First-principles data

optB88-vdW//rev-vdW-DF2 gives SiCl/Mo(110) (1.12 nm² of surface per periodic cell) (remark: the surface itself rearranges; at best metastable in rev-vdW-DF2; a forced packing, past saturation) a mean energy of formation per adspecies at a surface density of 14.3 nm⁻², relative to SiH$_{4}$(g), HCl(g) and H$_{2}$(g) of -0.67 eV.
CCSD(T)//ωB97X-D3(BJ) predicts that the appearance of Br⁺ from gaseous RuCl3Br under electron impact (co-products: RuCl3 + 2 e⁻) (remark: not checked against measurements; some of this molecule's thresholds have a large triples correction; a ground state's spin is unsure) has a 0 K thermochemical threshold energy of 13.61 eV.